DFT results

6-layer stack of BN in Ab Bc Ab Ca Ab Bc stacking, anion positions in capital letters, lowest atomic plane first
functional: rev-vdW-DF2 with spin-orbit coupling
remark: not checked against measurements
wavefunction weight on layer 5 from the bottom at the conduction band edge Ec: 12 %
wavefunction weight on layer 6 from the bottom at the conduction band edge Ec: 9 %

the reaction Al(CH3)2Cl* → Al(CH3)2* + Cl* on Al-terminated γ-TiAl(110) precovered with 8.8 CH3 per nm², 1.37 nm² cell
functional: harmonic transition-state theory on r2SCAN+rVV10//rev-vdW-DF2
remark: the same calculation in rev-vdW-DF2 missed its lab check on clean surfaces' barriers; the surface itself rearranges; the layer rearranges into a lower form than its reference; an adsorbed state may be short-lived; the layer has a lower arrangement that the search missed; the barrier may be too high, as the path starts above the reactants' lowest state; the saddle has no imaginary mode on a rigid slab; counts from the reactant's rearranged layer; the top may be too high, as its layer is in a higher form than the reactant's; the search may have missed a lower arrangement of the layer; may include a further rebuilding of the surface; the layer is metastable; the slab's lower magnetic state isn't used; may be too fast, as any rise to the separated fragments isn't counted
base-10 logarithm of the forward reaction rate constant in s⁻¹ at 200 °C: -0.3
base-10 logarithm of the forward reaction rate constant in s⁻¹ at 300 °C: 2.0
base-10 logarithm of the forward reaction rate constant in s⁻¹ at 400 °C: 3.6

IGZO (InGaZnO4) (P2/m, monoclinic), lithium–lithium complex (Li_Zn–Li_Zn), Ga and Zn ordered in rows, charge -1, spin 1/2, about Cs symmetry, nucleus: Ga with 4 O at 1.84 to 1.86 Å, 2.64 Å from the atom with the most spin
functional: PBEsol on HSE06 geometries
⁶⁹Ga quadrupolar coupling constant CQ: -10.8 MHz
net unpaired spin inside the atomic Voronoi polyhedron: -0.003 electrons

Ni2Al3 (P-3m1, trigonal), platinum atom occupying a nickel lattice site (Pt_Ni), Δμi ≤ 0 and vacancy E_f ≥ 0 as the only bounds on the rich limits, no limits from other compounds
functional: RPBE on r2SCAN geometries
remark: not checked against measurements
heat of solution of bulk platinum at the Ni-rich limit: -0.80 eV
heat of solution of bulk platinum at the Al-rich limit: -2.29 eV

cassiterite (stannic oxide), sulfur atom occupying an oxygen lattice site (S_O), spin state with total moment 0 μB for defect charge +6 and 1 μB for defect charge +5, metastable form of the defect at charge +5
functional: DD-r2SCAN
remark: it has rearranged away from the named sites; one charge is never the lowest (negative U); the same atoms are lower as another defect; an unsure charge correction; one vibration describes it poorly; from an extrapolated curve; such values missed their lab check
S (q = +5, from the q = +6 geometry): 110

HfZrO4 (Pc), W on Hf's site, polar orthorhombic phase, Hf and Zr in alternate (001) planes, charge +1, spin 1/2, about C1 symmetry
functional: DFT-HSE06
net unpaired spin on all hafnium atoms combined: 0.01 electrons
net unpaired spin on all oxygen atoms combined: 0.21 electrons
net unpaired spin on all tungsten atoms combined: 0.75 electrons
net unpaired spin on all zirconium atoms combined: 0.03 electrons

nitrogen interstitial close to the SiO2/Si3N4 interface, interface 1, 1.3 Å inside the a-Si3N4, the +1 charge state binding to 1 N and 1 Si, the -1 state to 1 N and 2 Si
functional: DFT-r2SCAN
remark: one site in one model; the same calculation in HSE06 missed its lab check
effective correlation energy U for defect charge q = 0: 1.97 eV

amorphous Mo2C with one Mo atom replaced by P, sample mean, one value per site
functional: DFT-r2SCAN
remark: not checked against measurements; a learned potential made the glass; some hops differ from the host atom's; sites were chosen for an easy hop of the host's atom
binding energy to a neighboring Mo vacancy (positive = attractive): -0.02 eV

substitutional S at the Co site 3.8 Å below the Co/Si-terminated CoSi2(110) surface
functional: RPBE on rescaled rev-vdW-DF2 geometries
remark: the same calculation in rev-vdW-DF2 missed its lab check on pure metals
E_sub (S vs. H2S(g) − H2(g), Co vs. FM solid Co): 2.44 eV

cubic scandia, hydrogen–aluminum complex (H_i–Al_Sc), charge +1, on the Sc site with 6 O at 2.12 Å, atom: Sc with 6 O at 2.06 to 2.24 Å and 1 H at 2.18 Å, 2.2 Å from the defect
functional: HSE06 ΔSCF on r2SCAN geometries
remark: such values missed their lab check, which had only other elements
ΔEB(Sc 2p) relative to the same site in the perfect lattice: 0.28 eV
Sc 2p XPS chemical shift vs. the mean of all scandium sites in the defect-free crystal: 0.25 eV

trimolybdenum silicide (Mo3Si) (Pm-3n, cubic), S_i diffusion, S2 pressure of 1 bar, dilute limit assumed, compound phases excluded
functional: RPBE + harmonic transition-state theory on rescaled r2SCAN geometries and vibrations
remark: not checked against measurements
common logarithm of the permeability coefficient in atoms per metre per second at 100 °C: -54.4
common logarithm of the permeability coefficient in atoms per metre per second at 400 °C: -22.1
common logarithm of the permeability coefficient in atoms per metre per second at 800 °C: -7.2

single adsorbed nickel atom on (111)-oriented rhodium strained 1.5% in biaxial tension
functional: DFT-PBEsol
nearest Rh neighbor distance in the transition-state geometry of the most favorable hop: 2.30 Å
transition-state height above the clean surface's topmost atom, for the lowest-barrier hop: 1.77 Å
q_Bader(TS), lowest-barrier hop: 0.16 e
unsigned Hirshfeld spin moment of the adatom in the transition state for the easiest hop: 0.46 μB

amorphous ZrO2 with one added Rh atom, charge state q = +1, arithmetic mean over cells
functional: HSE06 on r2SCAN geometries
remark: not checked against measurements; a learned potential made the glass; a lower path may be missing
diffusion barrier for 10 Å of travel starting at the global-minimum site: 2.61 eV

gas-phase dissociative electron attachment e⁻ + Pt(CO)3(CNMe) → Pt(CO)2(CNMe)⁻ + CO, CNMe: methyl isocyanide
functional: r2SCAN-D4//ωB97X-D3(BJ)
remark: not checked against measurements
thermodynamic threshold energy at 0 K: -0.30 eV

W on Hf's site near the interface of amorphous HfO2 on monolayer WS2, 2.2 Å into the amorphous HfO2 from interface 1, at a site bonded to 7 O
functional: HISS
remark: one site in one model; one charge is only metastable; the defect moves or rebonds away from this site; not converged with the cell's size; its depth differs with its charge; the same calculation in HSE06 missed its lab check
trap level Et(+1/0) measured from EV of the WS2 monolayer: 2.77 eV
trap level Et(+1/-1) measured from EV of the WS2 monolayer: 2.34 eV

ferroelectric orthorhombic hafnia, silicon–magnesium complex (Si_Hf–Mg_Hf), charge state -3, total spin 1/2, approximate point group C1
functional: DFT-HSE06
remark: the electron may be partly the host's own
net unpaired spin on all hafnium atoms combined: 0.04 electrons
net unpaired spin on all magnesium atoms combined: 0.00 electrons
net unpaired spin on all oxygen atoms combined: 0.35 electrons
net unpaired spin on all silicon atoms combined: 0.61 electrons

amorphous ternary oxide containing gallium and zinc in a mole ratio of 1 to 2, O atom (bonded to 1 Ga and 3 Zn; to 1 Ga and 2 Zn without the defect; 3.58 Å from the defect) at interstitial H (charge -1; as a hydroxyl; nearest metals Ga at 2.4 Å, Zn at 2.5 Å, Zn at 2.5 Å, Zn at 2.7 Å and Zn at 2.7 Å)
functional: DFT-r2SCAN
remark: such values missed their lab check; a learned potential made the glass; metals trap two of the electrons, and in HSE06 such forms are almost never as stable as charge +1; includes a lasting rearrangement of the glass
nuclear quadrupole coupling constant C_Q of ¹⁷O: -3.06 MHz
quadrupole asymmetry parameter η: 0.40

In-segregated Mo(110)/Ru(0001) coincidence interface, 1 solute per 1.05 nm², 15:16 surface unit cell match, twist angle 24.7°, Ru strain 3% and 0.9%
functional: DFT-r2SCAN
remark: not checked against measurements; an idealized interface, with no sites tried inside the Ru
energy of segregation to the free ruthenium fracture surface from substitutional solution in bulk molybdenum (negative when exothermic): -1.83 eV

reaction Sc(acac)3(g) + SiH2I2(g) → ScSi(s) + 9/2 C2H2(g) + 6 CO(g) + 7 H2(g) + 2 I(g), acac: acetylacetonate
functional: rev-vdW-DF2
remark: this method missed its lab check, putting depositions too far uphill
electronic energy change of the reaction, ΔE: 28.35 eV
ΔrG at 200 °C, pi = 1 bar for every gas: 14.42 eV
ΔrG at 300 °C, pi = 1 bar for every gas: 11.96 eV
ΔrG at 400 °C, pi = 1 bar for every gas: 9.50 eV

α-quartz SiO2 (P3221), S on O's site next to Sn on Si's site, charge -1, spin 1/2, about C1 symmetry, nucleus: Sn with 3 O at 1.98 to 2.01 Å and 1 S at 2.49 Å, part of the defect and with the most spin
functional: DD-PBE0 on HSE06 geometries
remark: the isotropic part lacks core polarization
Fermi contact term of the ¹¹⁹Sn hyperfine interaction: -13052 MHz
¹¹⁹Sn dipolar hyperfine coupling T (A∥ = a_iso + 2T): -204 MHz

GeH(OH)2-GeH3 germanium cluster model with its Ge-Ge bond oxidized by H2O2 and HF in aqueous solution, 3 more H2O in the explicit shell, preassociated etchant at 1 mol/L, alternative to the lowest route, oxidation via several elementary steps
functional: ωB97M-V/SMD//B3LYP-D4
remark: this method missed its lab check; ωB97M-V's barriers for Ge and SiGe are far above those from measured etch rates
Δ‡G at 25 °C (greatest increase from the reactants or any preceding local minimum): 127.0 kJ/mol

Te-substituted SnO2 (P42/mnm, Sn-site dopant fraction x = 4.17%, N_Te = 1.1×10²¹ cm⁻³), periodic neutral impurities, r2SCAN lattice of the undoped host, spin-orbit coupling neglected
functional: TASK on r2SCAN geometries
remark: not checked against measurements; the conduction band edge is ill-defined
E(lowest split CBM level, doped) − E_CBM(undoped): -1.250 eV
CB-edge spectral weight in the lowest split level: 41 %
doping-induced shift of the second-lowest level of the split conduction band edge: 0.608 eV
spectral weight of the first excited sublevel of the split conduction band minimum (CBM): 57 %

rutile titania (P42/mnm, tetragonal), platinum atom occupying a titanium lattice site (Pt_Ti), charge -1, spin 1/2, about D2h symmetry, nucleus: Ti with 6 O at 1.88 to 1.99 Å, 3.58 Å from the atom with the most spin, mean of 4 alike
functional: r2SCAN on HSE06 geometries
remark: hardly checked against measurements for such a metal; much of the isotropic part may be the PAW potential's error; the orbital term is left out, and may be large; in a test radical the isotropic part was over 25% off the all-electron value
⁴⁷Ti Fermi contact term a_iso: 2.66 MHz

cubic boron arsenide (F-43m, cubic), antimony atom occupying a boron lattice site (Sb_B), total spin moment of 0 μB in the +2 charge state and 1 μB in the +1 charge state
functional: HISS
remark: such values missed their lab check
structural relaxation energy of the q = +2 state from the atomic positions of the q = +1 state: 0.09 eV
S (q = +2, from the q = +1 geometry): 2.6
1D effective phonon energy ħΩ, charge +2, +2/+1 CCD: 35 meV
structural relaxation energy of the q = +1 state from the atomic positions of the q = +2 state: 0.09 eV
S (q = +1, from the q = +2 geometry): 2.6
1D effective phonon energy ħΩ, charge +1, +2/+1 CCD: 33 meV

amorphous In-Zn oxide (In:Zn = 5:1), O atom (of those within 4 Å) whose 1s level changes most at an O vacancy (charge +2)
functional: LAK ΔSCF on r2SCAN geometries
remark: not checked against measurements; a learned potential made the glass; without the cell's charged background, about 0.2 eV higher per unit of positive charge; some sites aren't minima in HSE06; some sites include a lasting rearrangement of the glass
mean shift in O 1s core-electron binding energy (ΔCEBE) across 34 sites, measured from the oxygen average in the defect-free film: 0.35 eV
ΔBE(O 1s) relative to the O mean in the defect-free film (min of 34 sites): -0.76 eV
highest O 1s core-level shift among 34 sites, relative to the mean O 1s binding energy of the defect-free film: 1.10 eV
O 1s core-level binding energy shift relative to the O average in the defect-free film, averaged over the 4 sites bonded to 2 In and 1 Zn: 0.04 eV
average O 1s chemical shift for oxygen bonded to 3 In (7 sites, relative to the mean oxygen binding energy in the defect-free film): 0.19 eV
O 1s core-level binding energy shift relative to the O average in the defect-free film, averaged over the 8 sites bonded to 3 In and 1 Zn: 0.46 eV

copper dialuminide (CuAl2) (I4/mcm, tetragonal), molybdenum atoms randomly occupying aluminum lattice sites, Al-site fraction 4%, overall site fraction 2.9/100
functional: DFT-PBEsol
root-mean-square displacement of atoms from their ideal lattice positions: 0.12 Å
largest principal strain against the perfect crystal at equal volume, in any cell, uncertain by up to 2 points: 0.9 %

the second transition state in the aqueous cleavage of the Ti-O bond of Ti(OH)3-OTi(OH)3 (a cluster model of TiO2) by NH2OH (by its O), 3 further explicit waters, etchant at 1 mol/L, a path on which the metal first binds the new group; at this point: Ti-O breaks
functional: B3LYP-D4/C-PCM
length of the Ti–O bond to the leaving group: 2.829 Å
imaginary frequency magnitude: 50 1/cm

La substituting for Hf near the a-HfO2/a-InGaZn4O7 interface, distance to interface 1 = 0.8 Å, in a-HfO2, O coordination number 5
functional: DFT-HSE06
remark: one site in one model
total spin magnetic moment (q = 0): 1 μB
d(La–O), shortest bond of the La atom, q = 0: 2.294 Å
partial charge of the lanthanum atom from intrinsic atomic orbitals, charge state 0: 1.06 e
largest Hirshfeld atomic magnetic moment, on O, in charge state 0: 0.51 μB

amorphous ternary oxide containing indium and gallium in a mole ratio of 1 to 5, O atom (bonded to 3 Ga; 2.92 Å from the defect) at interstitial H (charge -1; as a hydroxyl; nearest metals Ga at 2.2 Å, In at 2.6 Å, Ga at 2.8 Å, Ga at 2.8 Å and Ga at 3.1 Å)
functional: LAK on r2SCAN geometries
remark: such values missed their lab check; a learned potential made the glass; metals trap two of the electrons, and in HSE06 such forms are almost never as stable as charge +1; includes a lasting rearrangement of the glass
nuclear quadrupole coupling constant C_Q of ¹⁷O: 4.23 MHz

the aqueous cleavage of the Ga-N bond of GaCl2(H2O)-NHGa(OH)2(H2O) (a cluster model of GaN) by H3PO4, 3 further explicit waters, etchant at 1 mol/L, a path on which the metal first binds the new group
functional: B3LYP-D4/C-PCM
remark: this method missed its lab check; the metal has fewer neighbors than in many solids, so may react far more easily than its film; the metal may hold too few waters; ωB97M-V's barriers on metals are below measured ones; forms with a further bridge, which can be much lower, were left out
free energy difference at 25 °C between the two points that fix the ωB97M-V barrier (upper minus lower): 75.8 kJ/mol

tungsten disilicide (WSi2) (I4/mmm, tetragonal), gallium diffusion by exchange with a vacancy, Si-site species + V_Si pair, chemical-potential range cut off by elemental precipitation or spontaneous vacancies, stability against other compounds not imposed
functional: PBEsol on r2SCAN geometries
remark: the same calculation in r2SCAN missed its lab check; may not be converged with the cell's size; diffusion in real samples may be far faster
Q with thermal equilibrium vacancies (W-rich limit): 2.46 eV
Q with thermal equilibrium vacancies (Si-rich limit): 3.13 eV

H interstitial in amorphous In-W-Zn-O (In:W:Zn = 3:1:2), 155-atom cell, configuration 4
functional: DD-PBE0
remark: a learned potential made the glass; not checked against measurements
level depth EC − ε(+1/-1) with each charge at its own most stable site (charge -1 limited to the hydride form): -0.21 eV
energy of the conduction band minimum relative to the (+1/-1) transition level, between each charge state's most favourable site: 0.10 eV